Computed values

Calculations on a Tc-for-Ga substitution in beta-gallia (C2/m) (charge +2, spin 1, on the Ga site with 6 O at a mean 2.00 Å, about C1 symmetry, nucleus: Tc with 6 O at 1.84 to 2.05 Å, part of the defect and with the most spin) with HSE (remark: not checked against measurements) yield a quadrupole coupling eQVzz/h of ⁹⁹Tc of 37.4 MHz and a field-gradient asymmetry η of 0.41.